TASK predicts that IrRuBaGe2(100) [I-4m2] (8.5 Å thick layer) has an ionization energy of 3.43 eV.
r²SCAN+SOC gives Y2CaAs2(101) [P4/mbm] (10.5 Å thick layer) (remark: doubtful: the gap is so narrow that the bands may be crossed or inverted) a calculated bandgap energy of 0.02 eV.
hybrid DFT (HSE06) predicts that a neutral O vacancy (VO) in calcite-type iron(III) borate [R-3c] (40-atom host supercell, chemical potentials taken from the elemental phases) (remark: doubtful: it includes the strain energy of another functional's geometry) has an E_f of 5.67 eV.
hybrid DFT (HSE06) gives Au4Y3Si4 [Immm] a heat of formation of -0.79 eV/atom.
DFT (LDA) gives In8Ag(100) [I4/mmm] (9.8 Å thick layer) a density of states within about 0.2 eV of the Fermi energy of 0.382 states/eV per atom.
DFT (r2SCAN) gives W2ZnMgN4 [Imm2] a mean interatomic distance between zinc and its 6 nearest neighbouring atoms of 2.170 Å.
hybrid DFT (HSE06) gives RbHS (rubidium bisulfide) [Cmcm] a calculated largest eigenvalue gap in the neighborhood of the Fermi level of 4.196 eV and a calculated energy gap between occupied and unoccupied states of 4.196 eV.
vdW-DF2 gives Hg incorporated on the Al sublattice (HgAl) in AlTa3C2 MAX phase (Hg doping level: 12.5%) a density of states within about 0.4 eV of the Fermi energy of 0.282 states/eV per atom.
DFT (r2SCAN) gives ZnCu2Cl4 [I-42m] a heat of formation of -0.90 eV/atom.
hybrid DFT (HSE06) gives Se substituting for As (next to 4 In) in In3AlP3As [R3m] (1 in 6) (remark: doubtful: it includes the strain energy of another functional's geometry) a substitution energy of 0.56 eV.
PBEsol+U predicts that the neutral Cr self-interstitial (Cr_i) in Cr2ScRbO8 [C2/m] (36-site supercell) has a net spin magnetisation per cell of 6 μ_B and a max. atomic spin moment ms of 3.137 μ_B.
DFT (r2SCAN) gives Zn5Pd4Zr [P4/mmm] a lattice constant a of 3.082 Å, a lattice parameter c of 15.55 Å, a density ρ of 9.486 g/cc, a ⟨dNN⟩ of 2.650 Å and a closest atom–atom distance of 2.615 Å.
r²SCAN+SOC predicts that InPd2La3Mg3(10-10) [P-62m] (19.6 Å thick layer) has a density of states within about 0.2 eV of the Fermi energy of 0.739 states/eV per atom.
DFT (PBEsol) gives RhIrV6 [Pm-3] a density of states within about 0.4 eV of the Fermi energy of 0.882 states/eV per atom and an energy of mixing ΔE_mix (reference states: V3Ir and V3Rh, both in space group Pm-3n) of 0.551 meV/atom.
DFT (r2SCAN) predicts that InPd7Ge2(100) [I4/mmm] (6.0 Å thick layer) has a ⟨dNN⟩ of 2.541 Å, a height difference between the highest and lowest nuclei in the film of 4.142 Å and a closest atom–atom distance of 2.461 Å.
DFT (PBEsol) predicts that Nb2Ti2CN3 [P4mm] has a volume of 10.1 Å^3/atom.
SCAN+rVV10 predicts that PtLaMg [P31m] has a density of states within about 0.4 eV of the Fermi energy of 0.690 states/eV per atom.
PET-OMat-S (machine-learned potential) predicts that the (101) surface of WMo4Si3 [I4/mcm] (4.4 Å film) has a surface energy σ of 2.18 J/m^2.
SevenNet-l3i5 (machine-learned potential) predicts that CoCr2B2(101) [P4/mbm] (7.8 Å thick layer) has a surface energy σ of 3.79 J/m^2.
PBEsol+SOC predicts that HfTiCrIr [I4/mmm] has a density of states within about 0.4 eV of the Fermi energy of 0.809 states/eV per atom, a max. atomic spin moment ms of 1.034 μ_B and a maximum on-site orbital magnetic moment (absolute value) of 0.022 μ_B.
r²SCAN+D3(BJ) predicts that GaZn2La3(100) [Cmmm] (5.2 Å thick layer) has a surface energy σ of 1.01 J/m^2.
hybrid DFT (HSE06) predicts that a neutral Se vacancy (VSe) (next to 4 Pb and 2 Sn) in SnPb2S2Se [Pm] (24-site supercell) has a calculated energy gap between occupied and unoccupied states of 0.000 eV.
DFT (r2SCAN) predicts that Bi incorporated on the Sn sublattice (BiSn) in SnHgSrBa [F-43m] (1-in-8 replacement) has a lattice constant a of 8.263 Å, a ⟨d⟩ from the doped site to its 8 NNs of 3.605 Å and a relative change in volume per atom of 0.204 %.
DFT (PBEsol) gives Ge incorporated on the Al sublattice (GeAl) in AlSr3O4F [I4/mcm] (1-in-4 replacement) (remark: doubtful: the moment doesn't fit the electron count, so bands are partly filled on this k-mesh) a net spin magnetisation per cell of 0.889 μ_B and a max. atomic spin moment ms of 0.136 μ_B.